First-principles data

Task: estimate the SevenNet-l3i5 (machine-learned potential) result for SnTi2SrO6 [P4/mmm, tetragonal].
Answer: lowest q = 0 optical phonon frequency ν_opt (minus sign if imaginary) -178.1 1/cm

Q: What does DFT-PBEsol give for SnCuSb2 [R3m, rhombohedral]?
A: The lowest q = 0 optical phonon frequency ν_opt (minus sign if imaginary) is 35.05 1/cm.

Task: estimate the DFT-PBEsol result for NaSbTe2 [P3m1, trigonal].
Answer: lowest q = 0 optical phonon frequency ν_opt (minus sign if imaginary) 39.12 1/cm

Task: estimate the DFT-PBE result for HgPdMgLi [F-43m, cubic].
Answer: lowest q = 0 optical phonon frequency ν_opt (minus sign if imaginary) 114.8 1/cm

Q: What does rigid-ion Morse (force field) give for wurtzite MgO [P6_3mc, hexagonal] (-2.4% uniaxial strain along [1-100])?
A: The lowest q = 0 optical phonon frequency ν_opt (minus sign if imaginary) is 146.6 1/cm.

Q: What does optB88-vdW give for ordered In0.5Ga0.5N [R-3m, rhombohedral]?
A: The lowest q = 0 optical phonon frequency ν_opt (minus sign if imaginary) is 95.16 1/cm.

Q: What does DFT-PBE give for InAgAu4La2 [R-3m, rhombohedral] (remark: doubtful: it relaxed to a cell whose proportions differ from the given one's by over 8%)?
A: The lowest q = 0 optical phonon frequency ν_opt (minus sign if imaginary) is 35.69 1/cm.

Task: estimate the DFT-PBE result for a two-dimensional crystal of Sb2Se2Te (+3% biaxial strain in its plane).
Answer: lowest q = 0 optical phonon frequency ν_opt (minus sign if imaginary) 39.13 1/cm

Q: What does DFT-PBE give for Nb2CN [Pmm2, orthorhombic] (+2% biaxial strain in the (100) plane, other dimensions held)?
A: The lowest q = 0 optical phonon frequency ν_opt (minus sign if imaginary) is 169.0 1/cm.

Q: What does MACE-MPA-0+D3(BJ) (machine-learned potential) give for Bi2Ag2SO3 [Imm2, orthorhombic]?
A: The lowest q = 0 optical phonon frequency ν_opt (minus sign if imaginary) is -236.3 1/cm.

Task: estimate the PBE+U result for cuprite (Cu2O) (+3% uniaxial strain along [111]).
Answer: lowest q = 0 optical phonon frequency ν_opt (minus sign if imaginary) 56.84 1/cm

Q: What does DFT-PBEsol give for ordered GaP0.25As0.75 [Amm2, orthorhombic] (on the lattice of In4PAs3)?
A: The lowest q = 0 optical phonon frequency ν_opt (minus sign if imaginary) is 67.75 1/cm.

Task: estimate the DFT-PBE result for SiO2 [P6_422, hexagonal] (+4.5% biaxial strain in the (0001) plane).
Answer: lowest q = 0 optical phonon frequency ν_opt (minus sign if imaginary) 79.60 1/cm

Task: estimate the MACE-MPA-0 (machine-learned potential) result for CdSnTe2 [R-3m, rhombohedral].
Answer: lowest q = 0 optical phonon frequency ν_opt (minus sign if imaginary) 50.73 1/cm

Q: What does PET-OMat-S (machine-learned potential) give for CdO [F-43m, cubic] (-1.5% biaxial strain in the (001) plane)?
A: The lowest q = 0 optical phonon frequency ν_opt (minus sign if imaginary) is 313.2 1/cm.

Task: estimate the SevenNet-l3i5+D3(BJ) (machine-learned potential) result for ScLuF6 [P-3m1, trigonal].
Answer: lowest q = 0 optical phonon frequency ν_opt (minus sign if imaginary) 55.71 1/cm